* a vacancy of O at the 180° domain wall on (010) in polar orthorhombic (Pca21) HfO2, with the tetragonal pattern reversed and the polar layers in register, which is locally Pbca, charge +2, defect at (0.25, 0.75, 0.25) of the non-polar parent's cell, 3-fold O site, one defect per 53 Å² of wall, wall moving with oxygen staying in its cation tetrahedron: LDA on r2SCAN+rVV10 geometries (remark: not checked against measurements; the top may be too high, as the path runs back on itself; uncorrected for its images' field, which can attract the wall) Ea for the wall step through the defect, easier direction 0.529 eV, Eb (wall step through the defect, harder direction) 0.629 eV, overall energy barrier for the domain wall to pass the defect, easier direction 1.975 eV, overall activation energy for the domain wall to cross the defect, harder direction 1.975 eV
* Zr in place of Hf at the 180° domain wall on (010) in polar orthorhombic (Pca21) Hf0.5Zr0.5O2, with the tetragonal pattern reversed and the polar layers in register, which is locally Pbca, cations ordered in planes that alternate along c, charge 0, defect at (0, 0, 0) of the non-polar parent's cell, one defect per 53 Å² of wall, wall moving with oxygen crossing the cation plane: LDA on r2SCAN+rVV10 geometries (remark: not checked against measurements) Ea for the wall step through the defect, easier direction 0.764 eV, Eb (wall step through the defect, harder direction) 0.771 eV, overall energy barrier for the domain wall to pass the defect, easier direction 0.773 eV, overall activation energy for the domain wall to cross the defect, harder direction 0.774 eV, Eb of the pristine domain wall (same wall area) 0.766 eV
* Si in place of Hf paired with a vacancy of O at the 180° domain wall on (010) in polar orthorhombic (Pca21) HfO2, with the tetragonal pattern reversed and the polar layers in register, which is locally Pbca, charge 0, defect at (0, 0, 0) and (0.25, -0.25, -0.25) of the non-polar parent's cell, 3-fold O site, one defect per 53 Å² of wall, wall moving with oxygen crossing the cation plane: r2SCAN+rVV10 (remark: not checked against measurements; the defect partly reverses its neighbours; a lower path may be missing) Ea for the wall step through the defect, easier direction 0.400 eV, Eb (wall step through the defect, harder direction) 0.916 eV, overall energy barrier for the domain wall to pass the defect, easier direction 1.474 eV, overall activation energy for the domain wall to cross the defect, harder direction 1.503 eV
* Ti in place of Al at the 180° domain wall on (21-30) in wurtzite AlN, an IDB* with a kink every 2½ cells, whose step moves those kinks, charge +1, one defect per 82 Å² of wall: HSE06 on r2SCAN+rVV10 geometries (remark: not checked against measurements; uncorrected for its images' field, which can attract the wall) Ea for the wall step through the defect, easier direction 0.780 eV, Eb (wall step through the defect, harder direction) 0.781 eV, overall energy barrier for the domain wall to pass the defect, easier direction 1.096 eV, overall activation energy for the domain wall to cross the defect, harder direction 1.135 eV
* nitrogen substituted on the oxygen site at the 180° domain wall on (010) in ferroelectric Pca2_1 ZrO2, opposite tetragonal-mode signs in the two domains, no polar-layer offset (locally Pbca), q = -1, defect at nonpolar parent coordinates (0.25, 0.25, 0.25), 4-coordinate O site, 54 Å² of DW per defect, DW motion with O crossing the cation plane: PBEsol on r2SCAN+rVV10 geometries (remark: not checked against measurements; uncorrected for its images' field, which can attract the wall) Ea for the wall step through the defect, easier direction 0.666 eV, Eb (wall step through the defect, harder direction) 0.670 eV, overall energy barrier for the domain wall to pass the defect, easier direction 0.724 eV, overall activation energy for the domain wall to cross the defect, harder direction 0.727 eV
* wurtzite AlN, 180° DW, (11-20) wall plane, V_N at the wall, armchair inversion domain boundary, defect charge state +3, one defect per 107 Å² of wall area, wall kept planar as it moves: HSE06 on r2SCAN+rVV10 geometries (remark: not checked against measurements; uncorrected for its images' field, which can attract the wall) Ea for the wall step through the defect, easier direction 1.642 eV, Eb (wall step through the defect, harder direction) 1.643 eV, overall energy barrier for the domain wall to pass the defect, easier direction 2.437 eV, overall activation energy for the domain wall to cross the defect, harder direction 2.642 eV
* aluminum substituted on the hafnium site at the 180° domain wall on (100) in ferroelectric Pca2_1 HfO2, defect at (0, 0, 0) of the nonpolar prototype cell, charge state -1, one per 51 Å² of a wall that preserves the tetragonal pattern and polar-layer registry and moves with each O staying in its cation tetrahedron: LDA on r2SCAN+rVV10 geometries (remark: not checked against measurements; the fixed cell favours places midway through a step; depends on the cell's width; uncorrected for its images' field, which can attract the wall) Ea for the wall step through the defect, easier direction 0.199 eV, Eb (wall step through the defect, harder direction) 0.199 eV, overall energy barrier for the domain wall to pass the defect, easier direction 0.422 eV, overall activation energy for the domain wall to cross the defect, harder direction 0.428 eV
* Ta-on-Li substitutional defect at the 180° ferroelectric domain wall parallel to (11-20) in R3c LiTaO3, Y-wall geometry, charge state +4, defect at (0.25, 0.25, 0.25) in the paraelectric parent's rhombohedral setting, one defect per 81 Å² of wall area: HSE06 on r2SCAN+rVV10 geometries (remark: not checked against measurements; the periodic cell distorts the wall's potential step; uncorrected for its images' field, which can attract the wall) Ea for the wall step through the defect, easier direction 1.268 eV, Eb (wall step through the defect, harder direction) 1.282 eV, overall energy barrier for the domain wall to pass the defect, easier direction 1.282 eV, overall activation energy for the domain wall to cross the defect, harder direction 1.315 eV
* Y_Hf defect at the head-to-tail 90° (011) domain wall in Pca21 HfO2, twin wall (a,b,c) → (a,c,b), defect of charge -1 at fractional coordinates (0, 0, 0) of the nonpolar parent phase, one per 74 Å² of wall, no oxygen leaves its cation tetrahedron as the wall moves: HSE06 on r2SCAN+rVV10 geometries (remark: not checked against measurements; the periodic cell distorts the wall's potential step; uncorrected for its images' field, which can attract the wall) Ea for the wall step through the defect, easier direction 0.019 eV, Eb (wall step through the defect, harder direction) 0.183 eV, overall energy barrier for the domain wall to pass the defect, easier direction 0.219 eV, overall activation energy for the domain wall to cross the defect, harder direction 0.246 eV
* bismuth substituted on the hafnium site at the 180° domain wall on (010) in ferroelectric Pca2_1 Hf0.5Zr0.5O2, Pbca-like wall with tetragonal mode reversed and polar layers in registry, layered cation order along c, q = -1, defect at (0, 0, 0) in the nonpolar parent cell, one defect per 53 Å² of wall, wall motion with O passing through the cation plane: r2SCAN on r2SCAN+rVV10 geometries (remark: not checked against measurements; uncorrected for its images' field, which can attract the wall) Ea for the wall step through the defect, easier direction 0.845 eV, Eb (wall step through the defect, harder direction) 0.911 eV, overall energy barrier for the domain wall to pass the defect, easier direction 0.848 eV, overall activation energy for the domain wall to cross the defect, harder direction 0.920 eV
* yttrium substituting for aluminum at the 180-degree domain wall on (21-30) in wurtzite AlN, IDB* structure, kink-kink separation 2.5 cells, kink-mediated wall motion using the existing kinks, defect charge state q = 0, areal density 1/(123 Å²) on the wall: LDA on r2SCAN+rVV10 geometries (remark: not checked against measurements) Ea for the wall step through the defect, easier direction 1.127 eV, Eb (wall step through the defect, harder direction) 1.153 eV, overall energy barrier for the domain wall to pass the defect, easier direction 1.554 eV, overall activation energy for the domain wall to cross the defect, harder direction 1.635 eV, Eb of the pristine domain wall (same wall area) 1.448 eV
* F in place of O at the 180° domain wall on (100) in tetragonal PbTiO3, with a and b clamped to SrTiO3, charge +1, defect at (0, 0.5, 0.5) of the non-polar parent's cell, one defect per 65 Å² of wall, wall moving held flat: LDA on r2SCAN+rVV10 geometries (remark: not checked against measurements; uncorrected for its images' field, which can attract the wall; may not be converged with the cell's length) Ea for the wall step through the defect, easier direction 0.343 eV, Eb (wall step through the defect, harder direction) 0.401 eV, overall energy barrier for the domain wall to pass the defect, easier direction 0.442 eV, overall activation energy for the domain wall to cross the defect, harder direction 0.442 eV
* H⁺ bonded to N at the 180° (10-10) domain wall in wurtzite AlN, IDB* boundary (zigzag), defect carrying charge +1, sheet density of one defect per 93 Å², wall translated with a flat profile: r2SCAN+rVV10 (remark: not checked against measurements; the defect partly reverses its neighbours; uncorrected for its images' field, which can attract the wall) Ea for the wall step through the defect, easier direction 2.502 eV, Eb (wall step through the defect, harder direction) 3.247 eV, overall energy barrier for the domain wall to pass the defect, easier direction 3.693 eV, overall activation energy for the domain wall to cross the defect, harder direction 3.734 eV
* Ca in place of Al at the 180° domain wall on (10-10) in wurtzite AlN, the zigzag inversion boundary IDB*, charge -1, one defect per 185 Å² of wall, wall moving held flat: PBEsol on r2SCAN+rVV10 geometries (remark: not checked against measurements; uncorrected for its images' field, which can attract the wall) Ea for the wall step through the defect, easier direction 5.410 eV, Eb (wall step through the defect, harder direction) 5.723 eV, overall energy barrier for the domain wall to pass the defect, easier direction 5.750 eV, overall activation energy for the domain wall to cross the defect, harder direction 5.750 eV
* yttrium substituted on the zirconium site at the 180° domain wall on (010) in ferroelectric Pca2_1 ZrO2, defect at (0, 0, 0) of the nonpolar prototype cell, charge state -1, one per 54 Å² of a wall that preserves the tetragonal pattern and polar-layer registry and moves with each O staying in its cation tetrahedron: r2SCAN+rVV10 (remark: not checked against measurements; uncorrected for its images' field, which can attract the wall) Ea for the wall step through the defect, easier direction 0.090 eV, Eb (wall step through the defect, harder direction) 0.229 eV, overall energy barrier for the domain wall to pass the defect, easier direction 0.256 eV, overall activation energy for the domain wall to cross the defect, harder direction 0.303 eV
* O in place of N at the 180° domain wall on (11-20) in wurtzite AlN, the armchair inversion boundary, charge +1, one defect per 107 Å² of wall, wall moving held flat: LDA on r2SCAN+rVV10 geometries (remark: not checked against measurements; uncorrected for its images' field, which can attract the wall) Ea for the wall step through the defect, easier direction 1.869 eV, Eb (wall step through the defect, harder direction) 1.870 eV, overall energy barrier for the domain wall to pass the defect, easier direction 2.055 eV, overall activation energy for the domain wall to cross the defect, harder direction 2.055 eV
* hafnium substituting for aluminum at the 180-degree domain wall on (21-30) in wurtzite AlN, IDB* structure, kink-kink separation 2.5 cells, kink-mediated wall motion using the existing kinks, defect charge state q = +1, areal density 1/(82 Å²) on the wall: PBEsol on r2SCAN+rVV10 geometries (remark: not checked against measurements; uncorrected for its images' field, which can attract the wall) Ea for the wall step through the defect, easier direction 0.687 eV, Eb (wall step through the defect, harder direction) 0.695 eV, overall energy barrier for the domain wall to pass the defect, easier direction 1.002 eV, overall activation energy for the domain wall to cross the defect, harder direction 1.019 eV
* scandium substituting for aluminum at the 180-degree domain wall on (10-10) in wurtzite AlN, zigzag polarity inversion boundary (IDB*), -2% biaxial strain normal to [0001], defect charge 0 e, one defect for every 92 Å² of boundary, boundary forced to advance as a plane: HSE06 on r2SCAN+rVV10 geometries (remark: not checked against measurements) Ea for the wall step through the defect, easier direction 3.832 eV, Eb (wall step through the defect, harder direction) 3.885 eV, overall energy barrier for the domain wall to pass the defect, easier direction 3.884 eV, overall activation energy for the domain wall to cross the defect, harder direction 3.903 eV, Eb of the pristine domain wall (same wall area) 3.769 eV
* Er in place of Al at the 180° domain wall on (10-10) in wurtzite AlN, the zigzag inversion boundary IDB*, charge 0, one defect per 93 Å² of wall, wall moving held flat: PBEsol on r2SCAN+rVV10 geometries (remark: not checked against measurements) Ea for the wall step through the defect, easier direction 2.970 eV, Eb (wall step through the defect, harder direction) 3.088 eV, overall energy barrier for the domain wall to pass the defect, easier direction 3.039 eV, overall activation energy for the domain wall to cross the defect, harder direction 3.088 eV, Eb of the pristine domain wall (same wall area) 2.868 eV
* Zr in place of Hf at the 180° domain wall on (010) in polar orthorhombic (Pca21) HfO2, with the tetragonal pattern reversed and the polar layers in register, which is locally Pbca, charge 0, defect at (0, 0, 0) of the non-polar parent's cell, one defect per 53 Å² of wall, wall moving with oxygen crossing the cation plane: HSE06 on r2SCAN+rVV10 geometries (remark: not checked against measurements) Ea for the wall step through the defect, easier direction 0.930 eV, Eb (wall step through the defect, harder direction) 0.933 eV, overall energy barrier for the domain wall to pass the defect, easier direction 0.934 eV, overall activation energy for the domain wall to cross the defect, harder direction 0.935 eV, Eb of the pristine domain wall (same wall area) 0.930 eV
* F in place of O at the 180° domain wall on (100) in polar orthorhombic (Pca21) Hf0.5Zr0.5O2, with the tetragonal pattern reversed and the polar layers in register, cations ordered in planes that alternate along c, charge +1, defect at (0.25, 0.75, 0.25) of the non-polar parent's cell, 3-fold O site, one defect per 51 Å² of wall, wall moving with oxygen crossing the cation plane: r2SCAN+rVV10 (remark: not checked against measurements; uncorrected for its images' field, which can attract the wall) Ea for the wall step through the defect, easier direction 0.004 eV, Eb (wall step through the defect, harder direction) 0.292 eV, overall energy barrier for the domain wall to pass the defect, easier direction 0.409 eV, overall activation energy for the domain wall to cross the defect, harder direction 0.426 eV
* Ta in place of Hf at the 180° domain wall on (010) in polar orthorhombic (Pca21) HfO2, with the tetragonal pattern kept and the polar layers in register, charge +1, defect at (0, 0, 0) of the non-polar parent's cell, one defect per 53 Å² of wall, wall moving with oxygen staying in its cation tetrahedron: LDA on r2SCAN+rVV10 geometries (remark: not checked against measurements; uncorrected for its images' field, which can attract the wall) Ea for the wall step through the defect, easier direction 0.380 eV, Eb (wall step through the defect, harder direction) 0.400 eV, overall energy barrier for the domain wall to pass the defect, easier direction 0.380 eV, overall activation energy for the domain wall to cross the defect, harder direction 0.400 eV
* interstitial Li at the 180° domain wall on (010) in polar orthorhombic (Pca21) Hf0.5Zr0.5O2, Pbca-like wall with tetragonal mode reversed and polar layers in registry, layered cation order along c, q = +1, defect at (0, 0, 0.5) in the nonpolar parent cell, one defect per 53 Å² of wall, wall motion with O passing through the cation plane: LDA on r2SCAN+rVV10 geometries (remark: not checked against measurements; uncorrected for its images' field, which can attract the wall) Ea for the wall step through the defect, easier direction 0.801 eV, Eb (wall step through the defect, harder direction) 0.820 eV, overall energy barrier for the domain wall to pass the defect, easier direction 0.899 eV, overall activation energy for the domain wall to cross the defect, harder direction 0.899 eV
* vacancy of oxygen at the 180-degree domain wall on (010) in polar orthorhombic (Pca21) ZrO2, opposite tetragonal-mode signs in the two domains, no polar-layer offset (locally Pbca), q = 0, defect at nonpolar parent coordinates (0.25, 0.75, 0.25), 3-coordinate O site, 54 Å² of DW per defect, DW motion with O crossing the cation plane: r2SCAN+rVV10 (remark: not checked against measurements) Ea for the wall step through the defect, easier direction 0.561 eV, Eb (wall step through the defect, harder direction) 0.623 eV, overall energy barrier for the domain wall to pass the defect, easier direction 0.703 eV, overall activation energy for the domain wall to cross the defect, harder direction 0.719 eV, Eb of the pristine domain wall (same wall area) 0.656 eV